First-principles data

Task: estimate the DFT-PBEsol result for HgMnTe2 (P-3m1) (remark: doubtful).
Answer: a-axis lattice constant 3.631 Å, lattice parameter c 8.994 Å and average nearest-neighbor distance at the 8-coordinate Hg site 3.605 Å